perovskite SrHfO3 with 4 Sn for Hf in 8 formula units, one quasi-random cell, stress-free, space group P-1, pseudocubic axes a ≤ b ≤ c, single domain at 0 K and fixed strain; DFT-PBEsol (remark: the same calculation in r2SCAN+rVV10 missed its lab check); isotropic average of the static dielectric tensor: 21.9; a-axis static dielectric constant: 22.6; static dielectric constant along b: 21.7; static k value in the c direction: 21.3
polar orthorhombic HfO2 (Pca2_1), interstitial hydrogen atom adjacent to substitutional zirconium on the hafnium site, charge state +1, C1 symmetry; PBEsol at r2SCAN's lattice; length of the defect's H-O bond: 0.992 Å; H···O distance from the defect H atom to the nearest acceptor it points toward: 1.921 Å
2H-WS2 (space group P63/mmc) with V replacing 3.12% of the W atoms (5.7×10²⁰ cm⁻³), layered bulk, neutral dopants in a periodic supercell, undoped r2SCAN+rVV10 lattice parameters, without SOC; HSE06 on r2SCAN+rVV10 geometries (remark: not checked against measurements); Fermi level penetration into the valence band (rigid bands of the pure host, same hole density): 0.382 eV; N(EF) of the undoped host with rigid bands at the same hole concentration: 2.5e+21 per eV per cm³
α-cristobalite SiO2(101) with 4.9 single silanols per nm², band of the symmetric N-C stretch of CH3 bonded to N (3 modes per cell) at the reacting site after the step Zn-O-H* + Hf(NMe2)4 → Zn-O-Hf(NMe2)3* + HNMe2 (earlier: ZnMe2 binds at O-H and loses Me as CH4, then H2O replaces the grafted group's Me with OH, releasing CH4), 1.6 nm² cell; r2SCAN+rVV10 (remark: such values missed their lab check in r2SCAN+rVV10; the product may have lower forms); harmonic band position averaged over modes with intensities as weights: 962 cm^-1; harmonic frequency with H replaced by D: 829 cm^-1
bare C54-TiSi2(001), surface Ti atom (bonded to 8 Si, and to Cl of the adsorbate; 0.1 Å above the adsorbate-free surface's top heavy atom; one of 2 alike) beside intact adsorbed MoCl5, coverage 0.64 per nm²; r2SCAN ΔSCF on r2SCAN+rVV10 geometries (remark: its lab check passed, but had no case like this; the thin slab distorts; the surface is metastable, as it has a lower form; at best metastable, as a reacted form is lower; may include a change of magnetic state); Ti 2p3/2 relative binding energy (substrate line set to zero): 0.36 eV; Ti 2p3/2 core-level shift from the substrate line (final-state part only): -0.70 eV
hydroxylated (0001) slab of hexagonal La2O3 (OH coverage: 10.0 nm⁻²), O atom (in C3H8AlO2; bonded to H and Al; accepting an H bond from O) of the adsorbed product of the step O-AlMe(OiPr)* + H2O → O-Al(OH)(OiPr)* + CH4 (earlier: AlMe2(OiPr) monomer binds at O-H and loses Me as CH4), areal coverage of 0.83 per square nanometer; r2SCAN ΔSCF on r2SCAN+rVV10 geometries (remark: not checked against measurements; one of several forms of this termination; the surface is metastable, as it has a lower form; the product may have lower forms; a little less sure, as it converged slowly); shift in O 1s core ionisation energy relative to oxygen attached to 2 H in H2O gas: -4.12 eV; final-state relaxation contribution to the O 1s chemical shift from oxygen bonded to 2 hydrogen atoms in the free H2O molecule: -2.41 eV
bare Ru(0001), band of the up-and-down vibration of H bonded to three Ru (2 modes per cell) at the reacting site after the step SiH2Cl* → SiH2* + Cl* (earlier: SiH2Cl2 dissociates at its bond to Cl), 1.0 nm² cell; r2SCAN+rVV10 (remark: such values missed their lab check in r2SCAN+rVV10; two H had left the Si atom beforehand, which the equation doesn't show; the product may have lower forms); harmonic band position averaged over modes with intensities as weights: 1173 cm^-1; harmonic frequency with H replaced by D: 830 cm^-1
one adsorbed Nb atom on an Rh(100) substrate; r2SCAN+rVV10 (remark: this method missed its lab check on barriers; the adatom is metastable, as it's lower once it enters or rearranges the surface; the program warned about an electronic state); minimum activation energy for surface diffusion by hopping: 1.079 eV; barrier for replacement of a surface-layer atom by the adatom (exchange process): 1.164 eV
a-In–Ga–Zn–O with cation ratio In:Ga:Zn = 2:3:1, In atom (bonded to 6 O; 3.99 Å from the defect) at an O vacancy holding one H (charge +1; as H on metal; the missing O was bonded to 2 In and 2 Ga; nearest metals Ga at 1.9 Å, Ga at 2.2 Å, In at 2.4 Å, In at 2.4 Å and Zn at 3.5 Å); HSE06 on r2SCAN geometries (remark: such values missed their lab check, which had only other elements; a learned potential made the glass; the sign means little, as η is near 1); C_Q (e²qQ/h) of ¹¹⁵In: 137 MHz
planar-constrained hexagonal h-GaN with 4.17% of the cations replaced by Sr and 4.17% by Zr, σ = 0, single SQS configuration, Ga44Sr2Zr2N48; HSE06 on r2SCAN+rVV10 geometries (remark: not checked against measurements); energy above the wurtzite phase: 429.8 meV per formula unit
vapor-phase conversion of VCl4 to V(CH3CH(CH3)O)Cl3 by protonolysis with CH3CH(CH3)OH (byproduct HCl); ωB97X-D3(BJ); R_V–Cl (reacting bond in reactant 1): 2.12 Å; BO_Mayer(V–Cl) of the reacting bond in reactant 1: 1.20; Hirshfeld atomic charge on vanadium in reactant 1: 0.34 e; H–O bond length (reacting bond, second reactant): 0.96 Å; MBO(H–O) for the reacting bond in the second reactant: 0.98
Sr,Nb-codoped polar orthorhombic Hf0.5Zr0.5O2 (Pca2₁) with 6.25% Sr and 12.5% Nb on the cation sites, mechanically free, single Hf13Zr13Nb4Sr2O64 SQS, monodomain, long axis as 1, polarization as 3, sign of P taken from the fluorite reference; r2SCAN+rVV10 (remark: not checked against measurements); piezoelectric tensor component e33: -1.26 C/m²; piezoelectric tensor component e31: -2.17 C/m²; piezoelectric tensor component e32: -2.13 C/m²; piezoelectric tensor component e15: -0.16 C/m²; piezoelectric tensor component e24: 0.98 C/m²